Computed values

Task: estimate the r²SCAN result for GaAs (F-43m) with S on 1.56% of the As sites (3.4×10²⁰ cm⁻³) (periodic array of neutral dopants, at the undoped r2SCAN lattice) (remark: not checked against measurements).
Answer: spin-orbit correction to the Fermi energy measured from the conduction band minimum of the undoped host with rigid bands at the same electron density -0.001 eV

Task: estimate the HSE06 + Boltzmann transport with a constant mean free path result for Al₂NiSc (space group Cmcm) (geometry optimized at the r²SCAN level, axis convention a < c < b) (remark: not checked against measurements).
Answer: transverse orbital magnetoresistance ratio averaged over three axes for field times mean free path of 100 T nm 0.78 %, transverse orbital magnetoresistance ratio averaged over three axes for field times mean free path of 1000 T nm 21 %, three-axis-averaged longitudinal orbital magnetoresistance at Bλ = 100 T·nm 0.39 % and three-axis-averaged longitudinal orbital magnetoresistance at Bλ = 1000 T·nm 10 %

Task: estimate the r²SCAN result for an O atom (bonded to 2 In and 1 Zn; 3.97 Å from the defect) at an O vacancy (charge +2; the missing O was bonded to 2 In and 1 Zn; nearest metals Zn at 2.0 Å, In at 2.0 Å, In at 2.6 Å, Ga at 3.1 Å and Ga at 3.2 Å) in a-InGaZnO₄ model prepared by cooling at 270 K/ps (remark: not checked against measurements; a learned potential made the glass; without the cell's charged background, about 0.2 eV higher per unit of positive charge; with the core hole its sign may differ).
Answer: initial-state oxygen 1s core-electron binding energy minus its mean value in the film without defects -0.42 eV and initial-state chemical shift of the O 1s XPS binding energy from the same atom's defect-free value 0.00 eV

Q: What does r²SCAN give for an O atom (bonded to 1 In and 3 Zn; 3.77 Å from the defect) at an O vacancy holding one H (charge +1; as H on metal; the missing O was bonded to 2 In, 1 Ga and 1 Zn; nearest metals Ga at 2.0 Å, In at 2.3 Å, In at 2.5 Å, Zn at 2.5 Å and In at 3.4 Å) in a-InGaZnO (In:Ga:Zn = 5:1:3) (remark: such values missed their lab check; a learned potential made the glass)?
A: The oxygen-17 quadrupolar coupling C_Q is 3.42 MHz and the η_Q is 0.42.

Q: What does TASK give for an O vacancy near the interface of HfO2/SiO2 on Si(001) (1.1 Å into the amorphous HfO2 from interface 2, the first interface of SiO2 with HfO2, at a site bonded to 3 Hf) (remark: one site in one model; one charge is only metastable; not converged with the cell's size; a lower structure may be missing; the same calculation in HSE06 missed its lab check)?
A: The (+2/+1) charge transition level above the Si VBM is 1.05 eV.

Q: What does r²SCAN give for the F_C-Oᵢ complex in 4H-silicon carbide (space group P6₃mc) (lowest formation energy configuration for each q) (remark: not checked against measurements)?
A: The ε(1+/0) − E_v is 2.30 eV, the pressure coefficient of ε(+1/0) − E_V is 5 meV/GPa and the pressure coefficient of the (+1/0) transition level relative to the conduction band, as depth below the CBM is -3 meV/GPa.

Q: What does optB88-vdW//rev-vdW-DF2 give for SiF₃CH₃ on the Si-terminated (021) facet of TiSi₂ in the C49 structure (axis convention a < c < b) (remark: the same calculation in rev-vdW-DF2 missed its lab check on binding energies)?
A: The harmonic-oscillator adsorption free energy at 10 Pa, 200 °C is 0.77 eV, the harmonic-oscillator adsorption free energy at 10 Pa, 300 °C is 0.99 eV and the harmonic-oscillator adsorption free energy at 10 Pa, 400 °C is 1.21 eV.

Q: What does HSE06 give for the Zn_La defect in hexagonal lanthanum oxide (total magnetization (μB): 1 for q = -2, 0 for q = -3) (remark: one charge is never the lowest (negative U); such energies were too low in their lab check)?
A: The vertical photoionization energy for electron emission from charge state -3 is 2.58 eV.